DFT results

Within r²SCAN-D4/SMD//B3LYP-D4, the aqueous oxidation of the Si-Si bond of SiH2F-SiH3 (a cluster model of silicon) by H2SO5 (3 further explicit waters, etchant at 1 mol/L, its parts already together, multistep oxidation) (remark: this method missed its lab check; the change with temperature is unreliable) is found to have a log10 of the reaction rate per bond in 1/s from the Eyring equation at 80 °C with the preassociated etchant complex at 1 M of 0.0 and a log10 of the reaction rate per bond in 1/s from the Eyring equation at 130 °C with the preassociated etchant complex at 1 M of 0.5.

the breaking of the Hf-O bond in a cluster model of HfO2, Hf(OH)3-OHf(OH)3, on reaction with HF in the aqueous phase (6 further explicit waters, etchant at 1 mol/L, a path on which the metal first binds the new group) was studied in ωB97M-V/C-PCM//B3LYP-D4 (remark: this method missed its lab check; the change with temperature is unreliable; the metal has fewer neighbors than in many solids, so may react far more easily than its film; the metal may hold too few waters; ωB97M-V's barriers on metals are below measured ones; forms with a further bridge, which can be much lower, were left out), where its log10 k (Eyring, per bond, k in s⁻¹, 80 °C, 1 M etchant) equals 6.7.